- alpha-Bi2Se3, Si-for-Se substitution (Si_Se), 6c site, 3-fold coordinated by bismuth, average site–Bi distance 2.85 Å: r2SCAN+rVV10 Bader charge of the Si atom in charge state +4 1.14 e, Bader charge of the Si atom in charge state 0 0.20 e, Bader charge of the Si atom in charge state -2 -0.16 e